Simulation summary

We ran r2SCAN meta-GGA on an O vacancy with added H near the interface of amorphous HfO2 on amorphous In2O3 (6.5 Å into the amorphous In2O3 from interface 1) (remark: one site in one model; a lower structure may be missing; the passivant doesn't stay bonded at the defect; a nearby site is lower; a lower state of another sort isn't counted; its depth differs with its charge; not checked against measurements) and found that its H binding energy relative to interstitial H 4.9 Å into a-In2O3, positive if bound, EF at the VBM of a-In2O3 is -0.10 eV, its binding energy (positive if bound) relative to interstitial H 4.9 Å into the amorphous In2O3, Fermi level at mid-gap of amorphous In2O3 is -0.10 eV and its E_bind (> 0 if bound) relative to interstitial H 4.9 Å into amorphous In2O3, EF at CBM (a-In2O3) is -0.10 eV.